DFT results

We ran r²SCAN on monolayer NbOCl2 in the NbOI2 structure (with -4% biaxial strain applied, after relaxing an initially polar structure) (remark: not checked against measurements; it has no polar well) and found that its lattice constant along the metal-oxygen chain axis is 3.726 Å, its lattice constant along the halogen-bridged axis is 6.444 Å, its thickness d (outermost atomic plane to outermost atomic plane) is 3.95 Å, its metal dimerization (long minus short metal-metal distance across the halogen bridges) is 0.715 Å, its 2D stress along the metal-oxygen chain axis (positive if tensile) is -6.78 N/m and its 2D stress along the halogen-bridged axis (positive if tensile) is -3.29 N/m.

We ran PBEsol on an NbOI2-type monolayer of NbOBr2 (relaxed from a polar start) (remark: not checked against measurements) and found that its lattice constant along the metal-oxygen chain axis is 3.864 Å, its lattice constant along the halogen-bridged axis is 6.966 Å, its thickness d (outermost atomic plane to outermost atomic plane) is 4.17 Å, its metal dimerization (long minus short metal-metal distance across the halogen bridges) is 0.968 Å, its in-plane P_2D is 122 pC/m and its cation effective charge over the full polar displacement is 10.2 e.

We ran LDA on ML NbOI2 (NbOI2 structure) (structural relaxation initialized in a polar state) (remark: not checked against measurements; it has no polar well) and found that its lattice constant along the metal-oxygen chain axis is 3.834 Å, its lattice constant along the halogen-bridged axis is 7.402 Å, its thickness d (outermost atomic plane to outermost atomic plane) is 4.53 Å and its metal dimerization (long minus short metal-metal distance across the halogen bridges) is 1.231 Å.